Computed values

NbRu5NiAl5 (I-4m2), neutral aluminum monovacancy (site 3 of 3), 24-site supercell by DFT-PBEsol => near-Fermi-level density of states (DOS, window half-width ≈ 0.4 eV) 0.634 states/eV per atom
PbZrO3 (Imma) by DFT-HSE06 => a-axis length 5.845 Å, b-axis lattice constant 8.181 Å, unit cell dimension c 5.881 Å
ordered W0.25Mo0.75 (Fm-3m), (110) surface plane, 4.4 Å thick by DFT-r2SCAN => surface energy γ 3.0 J/m²
SnPtO4 (P2/m) by DFT-r2SCAN => calculated maximum gap around the Fermi energy 0.698 eV, calculated HOMO-LUMO energy gap ΔEHL 0.698 eV
Hf4Ru3Ir (I4/mmm), (100) surface plane, 4.6 Å thick by DFT-r2SCAN => nearest-neighbor distance averaged over all atoms 2.636 Å, geometric slab thickness excluding atomic radii 2.244 Å, minimum atomic pair distance r_min 2.627 Å
YZr3N4 (Cmmm), neutral hydrogen interstitial, vs. pure elements, 32 atoms/cell by DFT-HSE06 (remark: doubtful: it includes the strain energy of another functional's geometry) => formation enthalpy 1.1 eV
RuPtAgAl (F-43m), neutral ruthenium-on-platinum antisite, vs. pure elements, 32 atoms/cell by DFT-r2SCAN => formation enthalpy 1.5 eV
Co3NiCu3 (Imm2) by EAM (force field) => lowest ω_opt(Γ) (< 0 if imaginary) 70.57 cm-1